Calculated properties

When interstitial Cu (Cu_i) diffusion in 4H-silicon carbide (1+ charge state) is calculated with CCSD(T) embedded in RPA+ (remark: The region's orbitals weren't clearly set apart from the rest in both structures, so the two regions may not be alike; this method missed its lab check), the ΔE_m for three-dimensional migration is 1.85 eV. When the random-alloy phase of In0.1Ga0.9TaO4 (space group P2/c, #13) is calculated with DFT-r2SCAN, the formation enthalpy is -2.68 eV/atom. When As on N's site next to Fe on Ga's site in wurtzite GaN (space group P63mc) is calculated with DFT-HSE06, the (+2/+1) CTL above the VBM is 0.02 eV, the (+2/+1) CTL below the CBM is 3.18 eV, the (+1/0) CTL above the VBM is 1.16 eV, the (+1/0) CTL below the CBM is 2.03 eV, the (0/-1) CTL above the VBM is 2.65 eV and the (0/-1) CTL below the CBM is 0.55 eV. We ran DFT-r2SCAN on N on the O site adjacent to N on the O site (NO–NO) in disilicon dinitride oxide (space group Cmc21, #36) and found that its E_b for (N_O–N_O)•• formed from N_O• + N_O• (positive if bound) is 1.33 eV, its E_b for (N_O–N_O)• formed from N_O× + N_O• (positive if bound) is 1.57 eV, its E_b for (N_O–N_O)× formed from N_O× + N_O× (positive if bound) is 0.27 eV and its E_b for (N_O–N_O)′′ formed from N_O′ + N_O′ (positive if bound) is -0.53 eV. We ran r2SCAN with HSE06 band edges on O vacancy in SrY2Si3O10 (space group P-1) (site 2i at 0.03 0.71 0.04, in the growth that favours it most) and found that its defect formation energy ΔH_D,q (q = +2, E_F = E_V) is -5.26 eV, its defect formation energy ΔH_D,q (q = +1, E_F = E_V) is -1.99 eV, its defect formation energy ΔH_D,q (q = 0, E_F = E_V) is 1.25 eV and its defect formation energy ΔH_D,q (q = -1, E_F = E_V) is 7.75 eV. We ran r2SCAN+rVV10 with HSE06 band edges on a missing Cu atom (VCu) in copper(I) tetrabromoaluminate (space group P-42c, #112) (atomic chemical potentials pinned by the products of host decomposition) (remark: further charges may be stable) and found that its defect formation energy ΔH_D,q (q = 0, E_F = E_V) is 0.55 eV and its defect formation energy ΔH_D,q (q = -1, E_F = E_V) is 1.49 eV. We ran DFT-HSE06 on P on the Ge site (PGe) in Al1 Ge1 P1 Sr2 (space group P21/m, #11) and found that its (+1/0) CTL above the VBM is 0.67 eV and its (+1/0) CTL below the CBM is 0.02 eV. When Co replacing Sn (CoSn) in stannite-type Cu2HgSnTe4 is calculated with r2SCAN+rVV10 with HSE06 band edges, the no. of unpaired electrons for defect charge -1 is 4 and the no. of unpaired electrons for defect charge -2 is 3. When the (100) face of Ge1 O4 V1 (space group Cmmm, #65) (top layer O, then GeVO2, from the bulk band edges) is calculated with r2SCAN+U, the ionization energy is 6.85 eV. When Tm on the Na site (TmNa) in In1 Na3 Se6 Tm2 (space group C2/m, #12) (4g position, fractional coordinates 0, 0.33, 0, growth environment where the defect forms most readily) is calculated with r2SCAN+rVV10 with HSE06 band edges (remark: further charges may be stable), the defect formation energy ΔH_D,q (q = +2, E_F = E_V) is -2.06 eV, the defect formation energy ΔH_D,q (q = +1, E_F = E_V) is -0.02 eV and the defect formation energy ΔH_D,q (q = 0, E_F = E_V) is 2.14 eV. We ran DD-RSH-CAM on Se on Mo's site in W2MoSe6 (space group P-6m2) and found that its (+1/0) CTL above the VBM is 0.29 eV, its (+1/0) CTL below the CBM is 1.26 eV, its (0/-1) CTL above the VBM is 0.77 eV and its (0/-1) CTL below the CBM is 0.78 eV. We ran r2SCAN with HSE06 band edges on Ge vacancy in MgGeTeO6 (space group P-31c) and found that its no. of unpaired electrons for defect charge -2 is 0.00, its no. of unpaired electrons for defect charge -3 is 1 and its no. of unpaired electrons for defect charge -4 is 0.00. We ran DFT-HSE06 on the (101) face of Ba2 Hg1 S3 (space group Pnma, #62) (top layer Ba, then S, S and S, from the bulk band edges) and found that its EA is 1.60 eV. When Cl replacing O (ClO) in C6H7BrO3 (space group P212121, #19) is calculated with DFT-HSE06, the (+1/0) CTL above the VBM is 1.26 eV, the (+1/0) CTL below the CBM is 4.11 eV, the (0/-1) CTL above the VBM is 2.37 eV and the (0/-1) CTL below the CBM is 3.00 eV. We ran DFT-r2SCAN on the (11-20) surface of Sc6RhTe2 (space group P-62m) (ending in 2 Sc over RhTe2) and found that its vacuum work function is 3.00 eV. We ran r2SCAN with HSE06 band edges on a native Bi interstitial (Bi_i) in Bi3 O7 Ta1 (space group P-1, #2) (remark: further charges may be stable) and found that its (+3/+1) CTL above the VBM is 2.47 eV, its (+3/+1) CTL below the CBM is 1.26 eV, its (+1/-1) CTL above the VBM is 2.70 eV and its (+1/-1) CTL below the CBM is 1.03 eV. When a neutral missing Ba atom (VBa) in simple cubic barium bismuthate (under barium-rich conditions) is calculated with DFT-r2SCAN (remark: Another defect let the crystal relax to a form that is 4 meV per atom lower, so the crystal may be unstable, though in a metal so small a gain may come from the sampling of k-points), the formation energy before relaxation is 7.24 eV. We ran r2SCAN+rVV10 on the (100) face of C22H34Co2N2O20 (space group P-1, #2) (top layer O (out of CO), then half a plane of H, O, CO, half a plane of H, H, C (out of CO) and C) and found that its specific surface energy is 0.34 J/m². We ran r2SCAN+rVV10 with HSE06 band edges on interstitial P in In7GaP8 (space group F-43m) (in the growth that favours it most) and found that its defect formation enthalpy with the Fermi energy at midgap is 2.36 eV. We ran DFT-r2SCAN on barium dissolved at low concentration in Ti3P-type Nb3Si (space group P42/n, #86) (remark: it replaces Nb; with a chemical potential of 0.0 eV for the replaced atom) and found that its solution energy relative to the elemental solute is 4.88 eV. When the random-alloy phase of BaRuCrAs2 (space group I4/mmm, #139) is calculated with DFT-r2SCAN, the atomic volume is 22.1 Å3/atom. We ran DFT-r2SCAN on a neutral missing Ti atom (VTi) in Al20 La1 Ti2 (space group Fd-3m, #227) (under titanium-rich conditions) and found that its formation energy before relaxation is 3.20 eV and its change in total magnetic moment is 0.0 μB. We ran DFT-HSE06 on the (111) face of C18H32MnN2O8P2 (space group P-1, #2) (top layer half a plane of H, then H, from the bulk band edges) and found that its EA is 2.74 eV. When the (02-1) face of Cu1 In1 S5 Zn3 (space group P1, #1) (top layer Cu1 In1 S5 Zn3, then S, from the bulk band edges) is calculated with DFT-HSE06, the ionization energy is 6.06 eV.